{"compound": "AlCo", "space_group": "Pm-3m", "method": "r2SCAN", "remark": "run without spin, though r2SCAN would give the crystal moments", "formation energy [eV per atom]": -0.57, "expt.": "formation enthalpy -26.4 kcal/mol, or -0.572 eV/atom (CsCl type)"}
{"compound": "reaction Ru(CH3NC(CH2)NCH3)(Me-amd)* → Ru(Me-amd)* + CH3NC(CH2)NCH3* on Ru(10-11)", "system": "Me-amd: N,N'-dimethylacetamidinate", "method": "r²SCAN+rVV10//rev-vdW-DF2", "remark": "the same calculation in rev-vdW-DF2 missed its lab check; no saddle was found on the path", "energy of the proposed path's top above the adsorbed reactant [eV]": 1.86}
{"compound": "gaseous triisobutylaluminium (Al(iBu)3)", "system": "C atom (bonded to 2 H, C and Al; one of 3 alike), isolated molecule", "method": "r²SCAN on r²SCAN+rVV10 geometries", "Bader charge of C (ground state) [e]": -0.64, "Bader charge of C (with the core hole, counting its charge) [e]": -1.33, "range of the initial-state C 1s shifts over the like atoms (highest less lowest) [eV]": 0.05}
{"compound": "Si₄₀O₇₀ model of amorphous SiOₓ with x = 1.75", "system": "reaction Si-O + HF → Si-F + H-O of one molecule with one Si-O bond, at one 1.63 Å bond picked for a low transition state, with the attacked Si bonded to 4 O, and the leaving O to 2 Si at an angle of 119° to the bond", "method": "r²SCAN+rVV10", "remark": "this method missed its lab check on reaction energies; the glass is a bond-switching model; the attacked bond doesn't fully break", "reaction energy (from the free gas and the empty glass, negative if favourable) [eV]": -0.13}
{"compound": "GePtSc", "space_group": "Pnma", "system": "r2SCAN structure, axes b < a < c", "method": "r2SCAN", "ballistic conductance per area (across the (001) plane) [×10¹⁵ S/m²]": 0.298, "ballistic conductance per area (across the (100) plane) [×10¹⁵ S/m²]": 0.388, "ballistic conductance per area (across the (010) plane) [×10¹⁵ S/m²]": 0.564, "ballistic conductance per area (across the (110) plane) [×10¹⁵ S/m²]": 0.508, "ballistic conductance per area (across the (101) plane) [×10¹⁵ S/m²]": 0.359, "ballistic conductance per area (across the (011) plane) [×10¹⁵ S/m²]": 0.520}
{"compound": "gas-phase dissociation Ru(iPrCp) → Ru + iPrCp", "method": "B2GP-PLYP-D3(BJ)//ωB97X-D3(BJ)", "remark": "not checked against measurements; an atom's spin-orbit lowering may be too small", "bond dissociation energy at 0 K [eV]": 3.46}
{"compound": "diamond cubic Si", "space_group": "Fd-3m", "system": "interstitial Fe, charge +1, spin 3/2, about C3v symmetry, nucleus: Si with 4 Si at 2.36 to 2.42 Å and 1 Fe at 2.70 Å, 2.7 Å from the atom with the most spin, mean of 3 alike", "method": "DD-PBE0 on HSE06 geometries", "remark": "the isotropic part lacks core polarization", "isotropic ²⁹Si hyperfine coupling a [MHz]": -5.70, "axial ²⁹Si hyperfine coupling b (A∥ = a + 2b) [MHz]": -1.38}
{"compound": "aqueous cleavage of the Si-O bond of Si(OPO(OH)2)(OSiH3)2-OSiH3 (a cluster model of SiO2) by HF with H3O⁺", "system": "3 further explicit waters, etchant at 1 mol/L, its parts already together, associative path", "method": "LC-ωPBE-D3(BJ)/SMD//B3LYP-D4", "remark": "this method missed its lab check", "Gibbs energy barrier at 25 °C (largest rise from the reactants or any minimum reached first) [kJ/mol]": 49.3, "log10 of the Eyring rate per bond in s⁻¹ (25 °C, 1 mol/L of preassociated etchant)": 4.2}
{"compound": "two-atom system of uncharged Rb and Pt in free space", "system": "lowest electronic state found, relative to the separate atoms", "method": "scalar-relativistic r²SCAN", "remark": "not checked against measurements", "interaction energy (0.8 Å apart) [eV]": 625.3, "interaction energy (0.9 Å apart) [eV]": 381.7, "interaction energy (1 Å apart) [eV]": 234.9}
{"compound": "amorphous oxide with a metal composition of In:Ga:Zn = 1:3:6", "system": "In atom (with a share of the trapped electrons; neighbours O at 2.18, 2.25, 2.32 and 2.45 Å; nearest metal Zn at 2.91 Å; 2.85 Å from the defect) at an O vacancy holding one H (charge -1; as H on metal; the missing O was bonded to 1 In, 1 Ga and 2 Zn; nearest metals Ga at 1.9 Å, Zn at 2.0 Å, Zn at 2.3 Å, In at 2.9 Å and Zn at 3.5 Å)", "method": "LAK on r²SCAN geometries", "remark": "such values missed their lab check, which had only other elements; a learned potential made the glass; it may ionize in a larger cell; metals trap two of the electrons, and in HSE06 such forms are almost never as stable as charge +1", "quadrupole coupling C_Q of ¹¹⁵In [MHz]": -275, "field-gradient asymmetry η": 0.81}
{"compound": "dissociation of AlCl₂(OSiH₃) into AlCl(OSiH₃) and Cl in the gas phase", "method": "ωB97M-V//ωB97X-D3(BJ)", "remark": "not checked against measurements", "bond dissociation energy at 0 K [eV]": 5.08}
{"compound": "amorphous phase of InGaZnO₄ (270 K/ps quench)", "system": "Ga atom (neighbours O at 1.82, 1.86, 1.89 and 1.93 Å; nearest metal Zn at 3.27 Å; 2.43 Å from the defect) at interstitial H (charge +1; as a hydroxyl; nearest metals Ga at 2.4 Å, In at 2.6 Å, In at 2.8 Å, Zn at 2.9 Å and Ga at 3.1 Å)", "method": "LAK ΔSCF on r²SCAN geometries", "remark": "not checked against measurements; a learned potential made the glass; without the cell's charged background, about 0.2 eV higher per unit of positive charge", "core-level Ga 2p binding-energy shift (relative to its element's mean in the defect-free film) [eV]": 0.29}
{"compound": "Co at the Σ13 (431)[-111] symmetric tilt grain boundary in fcc Cu", "system": "one solute atom per 0.98 nm²", "method": "RPBE", "remark": "the same calculation in r2SCAN missed its lab check", "segregation energy from a substitutional site in bulk Cu (negative if bound) (most stable site) [eV]": 0.07}
{"compound": "CaSn₃", "space_group": "Pm-3m", "method": "PBEsol + Boltzmann transport with electron-phonon scattering", "remark": "the same calculation in r2SCAN missed its lab check; the lattice has imaginary phonons at 295 K in one or more functionals", "phonon-limited resistivity at 295 K [μΩ cm]": 17.9, "electron mean free path at 295 K, as ρλ over the phonon-limited resistivity [nm]": 11.0}
{"compound": "Ge–Si bond cleavage in Ge(OH)₂F-SiH₃ (a cluster model of SiGe) by OH⁻ in aqueous solution", "system": "3 further explicit waters, etchant at 1 mol/L, associative path", "method": "r²SCAN-D4/SMD//B3LYP-D4", "remark": "this method missed its lab check; the change with temperature is unreliable; ωB97M-V's barriers for Ge and SiGe are far above those from measured etch rates", "log10 of the Eyring rate per bond in s⁻¹ (80 °C, 1 mol/L of etchant)": -4.2}
{"compound": "amorphous SiBCN (hydrogen content 8 at.%, cell composition Si₂₈B₂₄N₅₄C₈H₁₀)", "system": "one Kr atom, at one cell's bottleneck, in a ring of 3 Si, 4 B, 1 C and 6 N atoms, centred 1.44 Å from the nearest atom of the undisturbed glass, closest contact Kr to H 2.46 Å, at the transition state", "method": "r²SCAN+rVV10", "remark": "the glass is a bond-switching model; bonds of the glass change", "harmonic wavenumber of the guest with the glass held still (highest mode) [cm-1]": 200, "harmonic wavenumber of the guest with the glass held still (2nd highest mode) [cm-1]": 130}
{"compound": "H2 adsorbed on Si-terminated CoSi2(111) precovered with 8.1 Cl per nm²", "system": "1.12 nm² cell", "method": "rev-vdW-DF2", "remark": "the surface itself rearranges", "net Bader charge on the adsorbate [e]": 0.00, "work function change on adsorption [eV]": 0.00, "highest harmonic wavenumber of the adsorbate [cm-1]": 4294}
{"compound": "α-La", "system": "r2SCAN structure", "method": "LAK", "remark": "the structure isn't fully relaxed; the lattice has imaginary phonons at 295 K in one or more functionals", "mean Fermi velocity [×10⁵ m/s]": 4.09}
{"compound": "SiO₂ on the {0001} faces of 4H-SiC (structural model 4)", "system": "O atom (bonded to 1 H at 1.01 Å and 2 Si at 1.76 to 1.77 Å; 3.2 Å from the defect's centre; 0.9 Å into the amorphous SiO2 from the interface at the Si face (0001) of 4H-SiC) at a regular C-C bond (charge +2; 1.2 Å into the 4H-SiC from the interface at the Si face (0001) of 4H-SiC) in a stack", "method": "HSE06", "remark": "one small model of the interface; a bond of the stack has broken", "intrinsic-atomic-orbital (IAO) charge of O (ground state) [e]": -0.75}
{"compound": "gas-phase reaction Ge(NEtMe)2 → Ge(NHMe)(NEtMe) + C2H4", "method": "ωB97M(2)//PBE0-D3(BJ)", "remark": "not checked against measurements", "activation enthalpy at 298 K (one step) [kJ/mol]": 284.7}
{"compound": "AsNb", "space_group": "I4₁md", "system": "freestanding 1.18 nm (001) film, 8 atomic layers, unlike faces with the top one Nb-terminated, with 8.3 O atoms/nm² adsorbed in an ordered layer on the top face", "method": "RPBE on rescaled r²SCAN geometries", "remark": "not checked against measurements", "adsorption energy per O atom (against ½ O2, negative if bound, without zero-point energy) [eV]": -3.71}
{"compound": "a rearranged form of amorphous SiO2 with OH, after adsorbing 4.1 HCl per nm²", "system": "1.45 nm² cell", "method": "r²SCAN+rVV10", "remark": "a rebuilt layer, which a real surface needn't reach; one patch of a glass that a learned potential made", "highest occupied level of the slab's upper half (relative to vacuum) [eV]": -7.99, "lowest unoccupied level of the slab's upper half (relative to vacuum) [eV]": -2.11}
{"compound": "scission by aqueous OH⁻ of the Ge–N bond in a Ge(OH)₃-NHGe(OH)₃ cluster modeling the oxidized surface of germanium nitride", "system": "3 further explicit waters, etchant at 1 mol/L, associative path", "method": "LC-ωPBE-D3(BJ)/SMD//B3LYP-D4", "remark": "this method missed its lab check", "Gibbs energy of the third intermediate relative to the separated reactants (adduct, 25 °C) [kJ/mol]": 4.8, "Gibbs energy of the product complex relative to the separated reactants (25 °C) [kJ/mol]": -23.4}
{"compound": "AbA BaC-stacked antiparallel heterobilayer of HfS₂ on H-MoTe₂", "system": "sites lettered from the bottom, anions in capitals, strained to a common lattice", "method": "HSE06-D3(BJ) on r²SCAN+rVV10 geometries", "remark": "not checked against measurements", "electrostatic potential step (vacuum above minus below) [mV]": -31.4}